Zr3NbSe8 (R-3m) by rev-vdW-DF2 => formation enthalpy -1.20 eV/atom
hexagonal Al2CaSi2 (P6_3/mmc, no. 194), Pb_Si, 1-in-12 replacement by HSE06 hybrid DFT => ΔE_sub 0.79 eV
hexagonal Ga3Rh2RuSc3 (P-62m, no. 189) by HSE03 => density of electronic states g(E) within roughly 0.4 eV on either side of the Fermi level 0.611 states/eV per atom
gahnite (Al2O4Zn), P_Zn, 1-in-8 replacement by PBEsol+U => net spin magnetic moment per cell 0.999 μ_B, largest on-site spin moment 0.359 μ_B
monoclinic Ba3O9Sn2Ta (P2/m, no. 10), neutral v_O (site 4 of 4), 30-atom host supercell, chemical potentials taken from the elemental phases by DFT-LDA (remark: doubtful: it includes the strain energy of another functional's geometry) => E_form 3.52 eV
(100) tetragonal Ce2PbPd2 surface (P4/mbm, no. 127), 11.7 Å thick by HSEsol (remark: doubtful: it includes the strain energy of another functional's geometry) => surface energy γ 1.39 J m-2
rhombohedral ordered Hf0.75Ti0.25Se2 (R-3m, no. 166), isolated sheet, 2L by DFT-LDA => density of electronic states g(E) within roughly 0.2 eV on either side of the Fermi level 0.122 states/eV per atom
monoclinic N5TaW4 (Cm, no. 8), Mo_W (site 1 of 2), 1-in-12 replacement by r2SCAN meta-GGA => unit-cell parameter a 4.975 Å, b lattice parameter 14.36 Å, length of lattice vector c 2.881 Å, avg. dopant–NN distance (6 neighbors) 2.229 Å, change in average atomic volume -0.029 %
tetragonal Al3Ni2Ru3Ti2 (P4mm, no. 99), neutral v_Ni (next to 8 Al, 4 Ni and 2 Ru), 40-atom host supercell, chemical potentials taken from the elemental phases by MACE-MPA-0 (machine-learned potential) => E_form 1.40 eV
tetragonal CdMg2O4Zn (P-4m2, no. 115), Ag_Zn, 1-in-8 replacement by DFT-LDA => net spin magnetic moment per cell 1.002 μ_B, largest on-site spin moment 0.325 μ_B
Li2NiO3 (C2/m), Cu substituting for Ni, 1 in 8 by r2SCAN meta-GGA => net spin magnetic moment per cell 1 μ_B, largest on-site spin moment 0.474 μ_B
Pt2Cu4Al (Cm) by DFT (PBEsol) => density of electronic states g(E) within roughly 0.4 eV on either side of the Fermi level 0.402 states/eV per atom
trigonal AlGa7N5P3 (P3m1, no. 156), As_N (site 5 of 5), 1-in-15 replacement by r2SCAN meta-GGA => ΔE_sub 1.49 eV
rhombohedral C3NTi3V (R3m, no. 160), P_N, 1-in-4 replacement by r2SCAN meta-GGA => density of electronic states g(E) within roughly 0.4 eV on either side of the Fermi level 0.329 states/eV per atom
In4SnTe5 (I4/mmm) by DFT (PBEsol) => volume per atom 29.6 A^3/atom
Al5P2Sb3 (Imm2), (100) surface, 8.3 Å film by DFT-LDA => ionisation energy 5.22 eV
(11-20) rhombohedral Al2B2P3Sb surface (R3m, no. 160), 5.5 Å thick by HLE17 => WF 6.02 eV
monoclinic As2O3 (P2_1, no. 4), isolated sheet, 2L by MACE-MPA-0+D3(BJ) (machine-learned potential) => energy of cleavage 0.37 J m-2
hexagonal GaRhZr (P-62m, no. 189), Sc_Zr, Sc doping level: 16.7% by HSEsol (remark: doubtful: the cell's symmetry or starting geometry may have kept it from a lower structure) => density of electronic states g(E) within roughly 0.4 eV on either side of the Fermi level 0.477 states/eV per atom
Sc6In2O (Fm-3m), (111) surface, 15.4 Å film by r2SCAN meta-GGA => WF 3.90 eV
NbO-type NW by r²SCAN+SOC => formation enthalpy -0.46 eV/atom [experiment: NW (δ, WC-type, P-6m2): formation enthalpy -24.5 kJ/mol (298 K)]
monoclinic AsCoO4 (C2/m, no. 12), isolated sheet, 4L by HSE06+D3 (remark: doubtful) => directional harmonic mean hole mass ⟨1/m_h*⟩⁻¹ 2.327 m_0
tetragonal NbRh (P4/mmm, no. 123), Re_Nb, 1-in-16 replacement by EV93 => density of electronic states g(E) within roughly 0.4 eV on either side of the Fermi level 0.808 states/eV per atom
monoclinic O2Ti5 (C2/c, no. 15) by DFT (PBEsol) => volume per atom 12.6 A^3/atom